DFT results

Calculations on tetragonal pentaerythritol (C$_5$H$_{12}$O$_4$) with HSE06 yield a calculated lowest direct bandgap of 6.984 eV and a hole eff. mass (directional harmonic avg.) of 2.741 mₑ.
Calculations on PbRbP (P6$_3$mc) with PBEsol+D3(BJ) yield a calculated lowest direct bandgap of 0.763 eV.
With LDA, we obtain for ZnAt2 (I-42d) (remark: doubtful: it relaxed to a cell whose proportions differ from the given one's by over 8%) a calculated lowest direct bandgap of 1.682 eV.
Calculations on Ga$_4$NP$_2$As (Cm) (+3% uniaxial strain along [001]) with HSE06 yield a calculated lowest direct bandgap of 0.228 eV.
Calculations on C$_{14}$H$_{10}$N$_2$ (P2$_1$/c) with SCC-DFTB+LJ (tight binding) yield a calculated lowest direct bandgap of 2.965 eV.
With DD-r2SCANH, we obtain for C$_6$H$_{28}$N$_6$S$_6$Ge$_2$ (P-1) (on the lattice of C6H28N6S6Sn2) a calculated lowest direct bandgap of 5.088 eV.
With HSE06, we obtain for ordered In$_{0.4}$Al$_{0.6}$As$_{0.6}$P$_{0.4}$ (Imm2) a calculated lowest direct bandgap of 1.910 eV.
With HSE06, we obtain for ordered Ba$_{0.25}$Sr$_{0.75}$ZrO$_3$ (P-42m) a calculated lowest direct bandgap of 5.173 eV.
Calculations on WV$_2$HfO$_{10}$ (P4) with mBJ (remark: doubtful: the cell's symmetry or starting geometry may have kept it from a lower structure) yield a calculated lowest direct bandgap of 1.816 eV.
Calculations on Mg$_3$BeSeTe$_3$ (Amm2) with HSE12s yield a calculated lowest direct bandgap of 2.930 eV.
Calculations on ordered PbS$_{0.25}$Te$_{0.75}$ (P4/mmm) (+1% uniaxial strain along [001]) with HSE06 yield a calculated lowest direct bandgap of 0.584 eV, a strain energy E$_s$ of 1.139 meV atom⁻¹ and a σ (uniaxial, tension positive) of 1.083 GPa.
Calculations on ordered K$_{0.5}$Na$_{0.5}$TaO$_3$ (Amm2) (at 2.5 GPa) with GLLB-SC yield a calculated lowest direct bandgap of 4.714 eV.